crystal & symmetry & case & functional & remark & overall reaction energy per atom removed [eV] \\
\hline
F-covered amorphous Al$_{2}$O$_{3}$ (7.2 F atoms/nm²) & - & reaction Al* + 3 F* + CH3OH(g) → Al vacancy + AlF2(OCH3)(g) + HF(g) at a top Al atom (originally bonded to 2 O and 2 F), 1.11 nm² cell & RPBE//r²SCAN+rVV10 & r2SCAN+rVV10 missed its lab check on which materials etch; one patch of a glass that a learned potential made; the surface is metastable, as it has a lower form & 2.27 \\
bulk solid phase of MnCl$_{2}$ & R-3m & etch reaction MnCl2(s) + Hhfac(g) → MnCl(hfac)(g) + HCl(g) & r²SCAN+rVV10 & - & 2.11 \\
Co(0001) (one adatom) & - & reaction Co* + 2 HCl(g) + CO(g) → CoCl2(CO)(g) + H2(g) at the added Co atom (originally bonded to 3 Co), 1.31 nm² cell & rev-vdW-DF2//r²SCAN+rVV10 & not checked against measurements; another spin state is close in energy & -0.78 \\
F-covered amorphous HfO$_{2}$ (6.7 F atoms/nm²) & - & reaction Hf* + 4 F* + 3 HI(g) → Hf vacancy + HfFI3(g) + 3 HF(g) at a top Hf atom (originally bonded to 5 F and 1 O), 1.19 nm² cell & RPBE//r²SCAN+rVV10 & r2SCAN+rVV10 missed its lab check on which materials etch; one patch of a glass that a learned potential made; the surface is metastable, as it has a lower form & 2.61 \\
fluorinated wurtzite ZnO(10$\bar{1}$0) with 11.9 F/nm² & - & reaction Zn* + 2 F* + SiI4(g) → Zn vacancy + ZnFI(g) + SiFI3(g) at a top Zn atom (originally bonded to 4 F and 1 O), 1.34 nm² cell & r²SCAN+rVV10 & this method missed its lab check on which materials etch; the surface is metastable, as it has a lower form & 1.25 \\
β-ZrF$_{4}$(100) slab with one ZrF$_{4}$ unit added & - & reaction Zr* + 4 F* + 3 H(Me2amd)(g) → ZrF(Me2amd)3(g) + 3 HF(g) (Me2amd = N,N'-dimethylacetamidinate) at the added Zr atom (originally bonded to 6 F), 1.54 nm² cell & rev-vdW-DF2//r²SCAN+rVV10 & r2SCAN+rVV10 missed its lab check on which materials etch & 2.82 \\
HfF$_{4}$(100) with a single extra HfF$_{4}$ formula unit & - & reaction Hf* + 4 F* + 2 SiCl4(g) → HfF2Cl2(g) + 2 SiFCl3(g) at the added Hf atom (originally bonded to 6 F), 1.52 nm² cell & r²SCAN+rVV10 & this method missed its lab check on which materials etch & 1.40 \\
δ-ZnCl$_{2}$ cut to expose its (100) plane & - & reaction Zn* + 2 Cl* + HCOOH(g) → Zn vacancy + ZnCl(HCOO)(g) + HCl(g) at a top Zn atom (originally bonded to 4 Cl), 1.82 nm² cell & r²SCAN+rVV10 & this method missed its lab check on which materials etch & 3.03 \\
bulk solid phase of LiF & Fm-3m & etch reaction LiF(s) + 2 pyridine(g) → LiF(py)2(g) (py = pyridine) & rev-vdW-DF2//r²SCAN+rVV10 & only r2SCAN+rVV10 has a lab check's verdict & 1.05 \\
bulk AlF3 & R-3c & etch reaction AlF3(s) + N2H4(g) → AlF3(N2H4)(g) & RPBE//r²SCAN+rVV10 & only r2SCAN+rVV10 has a lab check's verdict & 0.36 \\
amorphous HfF$_{4}$ model & - & reaction Hf* + 4 F* + 3 SiBr4(g) → Hf vacancy + HfFBr3(g) + 3 SiFBr3(g) at a top Hf atom (originally bonded to 6 F), 1.39 nm² cell & HSE06-D3(BJ)//r²SCAN+rVV10 & r2SCAN+rVV10 missed its lab check on which materials etch; one site of one small amorphous model & 1.83 \\
bulk solid phase of CaF$_{2}$ & Fm-3m & etch reaction CaF2(s) + HBr(g) → CaFBr(g) + HF(g) & RPBE//r²SCAN+rVV10 & only r2SCAN+rVV10 has a lab check's verdict & 2.89 \\
NiCl$_{2}$(10$\bar{1}$4) surface & - & reaction Ni* + 2 Cl* + 2 PEt3(g) → Ni vacancy + NiCl2(PEt3)2(g) at a top Ni atom (originally bonded to 5 Cl), 1.44 nm² cell & ωB97M-V//r²SCAN+rVV10 & not checked against measurements; another spin state is close in energy & 0.36 \\
bulk solid phase of InF$_{3}$ & R-3c & etch reaction InF3(s) + 2 pyridine(g) → InF3(py)2(g) (py = pyridine) & HSE06-D3(BJ)//r²SCAN+rVV10 & only r2SCAN+rVV10 has a lab check's verdict & 0.64 \\
amorphous AlOF model & - & reaction Al* + 3 F* + HCl(g) → Al vacancy + AlF2Cl(g) + HF(g) at a top Al atom (originally bonded to 4 F and 2 O), in a rebuilt form of the surface, 1.39 nm² cell & r²SCAN+rVV10 & this method missed its lab check on which materials etch; one site of one small amorphous model & 5.80 \\
LaF$_{3}$(0001) surface & - & reaction La* + 3 F* + HCl(g) → La vacancy + LaF2Cl(g) + HF(g) at a top La atom (originally bonded to 9 F), 1.33 nm² cell & r²SCAN+rVV10 & this method missed its lab check on which materials etch & 6.30 \\
fluorinated Y$_{2}$O$_{3}$(111) surface of the bixbyite phase at a F coverage of 3.1 nm⁻² & - & reaction Y* + 3 F* + 3 Al(CH3)3(g) → Y vacancy + Y(CH3)3(g) + 3 AlF(CH3)2(g) at a top Y atom (originally bonded to 3 O and 3 F), 1.94 nm² cell & ωB97M-V//r²SCAN+rVV10 & r2SCAN+rVV10 missed its lab check on which materials etch & 10.86 \\
unmodified β-Ga$_{2}$O$_{3}$(010) surface & - & reaction Ga* + 3 CH3OH(g) → Ga vacancy holding 3 H + Ga(OCH3)3(g) at a top Ga atom (originally bonded to 3 O), 1.37 nm² cell & RPBE//r²SCAN+rVV10 & r2SCAN+rVV10 missed its lab check on which materials etch; the surface is metastable, as it has a lower form & -1.89 \\
YF$_{3}$(010) surface & - & reaction Y* + 3 F* + 2 pyridine(g) → Y vacancy + YF3(py)2(g) (py = pyridine) at a top Y atom (originally bonded to 8 F), 1.66 nm² cell & ωB97M-V//r²SCAN+rVV10 & not checked against measurements & 4.09 \\
bulk MgCl2 & R-3m & etch reaction MgCl2(s) + 2 H(Me2amd)(g) → Mg(Me2amd)2(g) + 2 HCl(g) (Me2amd = N,N'-dimethylacetamidinate) & HSE06-D3(BJ)//r²SCAN+rVV10 & only r2SCAN+rVV10 has a lab check's verdict & 3.39 \\
bulk solid phase of MgF$_{2}$ & P42/mnm & etch reaction MgF2(s) + 2 Hhfac(g) → Mg(hfac)2(g) + 2 HF(g) & ωB97M-V//r²SCAN+rVV10 & only r2SCAN+rVV10 has a lab check's verdict & 2.30 \\
bare bixbyite-type In$_{2}$O$_{3}$(111) & - & reaction In* + 3 HCOOH(g) → In vacancy holding 3 H + In(HCOO)3(g) at a top In atom (originally bonded to 5 O), 1.78 nm² cell & ωB97M-V//r²SCAN+rVV10 & r2SCAN+rVV10 missed its lab check on which materials etch; the last uptake includes an O atom's return to its site & -0.82 \\
fluorinated rutile SnO$_{2}$ (110) facet with 9.3 × 10¹⁴ F atoms/cm² & - & reaction Sn* + 4 F* + SiCl4(g) → Sn vacancy + SnF3Cl(g) + SiFCl3(g) at a top Sn atom (originally bonded to 5 O and 1 F), 1.29 nm² cell & r²SCAN+rVV10 & this method missed its lab check on which materials etch; sensitive to the slab's thickness & 5.00 \\
α-PdCl$_{2}$ (110) surface & - & reaction Pd* + 2 Cl* + PMe3(g) → Pd vacancy + PdCl2(PMe3)(g) at a top Pd atom (originally bonded to 4 Cl), 1.55 nm² cell & r²SCAN+rVV10 & not checked against measurements & 1.94 \\
fluorinated anatase TiO$_{2}$(101) with an F coverage of 10.3 nm⁻² & - & reaction Ti* + 4 F* + 4 Al(CH3)3(g) → Ti vacancy + Ti(CH3)4(g) + 4 AlF(CH3)2(g) at a top Ti atom (originally bonded to 4 O and 2 F), 1.16 nm² cell & HSE06-D3(BJ)//r²SCAN+rVV10 & r2SCAN+rVV10 missed its lab check on which materials etch & 4.30 \\
bulk Ru & P63/mmc & etch reaction Ru(s) + 3 CO(g) → Ru(CO)3(g) & RPBE//r²SCAN+rVV10 & only r2SCAN+rVV10 has a lab check's verdict & -0.35 \\
(100) ScF$_{3}$ at the fivefold site & - & reaction Sc* + 3 F* + NH3(g) → Sc vacancy + ScF3(NH3)(g) at a top Sc atom (originally bonded to 5 F), 1.62 nm² cell & ωB97M-V//r²SCAN+rVV10 & not checked against measurements; the vacancy's form may be peculiar to r2SCAN+rVV10 & 3.97 \\
SrF$_{2}$(111) surface & - & reaction Sr* + 2 F* + 2 H(Me2amd)(g) → Sr vacancy + Sr(Me2amd)2(g) + 2 HF(g) (Me2amd = N,N'-dimethylacetamidinate) at a top Sr atom (originally bonded to 7 F), 1.29 nm² cell & HSE06-D3(BJ)//r²SCAN+rVV10 & r2SCAN+rVV10 missed its lab check on which materials etch & 7.38 \\
GaF3(01-12) at its fivefold site & - & reaction Ga* + 3 F* + 3 SiCl4(g) → Ga vacancy + GaCl3(g) + 3 SiFCl3(g) at a top Ga atom (originally bonded to 5 F), 2.01 nm² cell & HSE06-D3(BJ)//r²SCAN+rVV10 & r2SCAN+rVV10 missed its lab check on which materials etch & 1.58 \\
bare (0001) surface of hexagonal La$_{2}$O$_{3}$ & - & reaction La* + 3 CH3OH(g) → La vacancy holding 3 H + La(OCH3)3(g) at a top La atom (originally bonded to 6 O), 1.20 nm² cell & r²SCAN+rVV10 & this method missed its lab check on which materials etch & 0.82 \\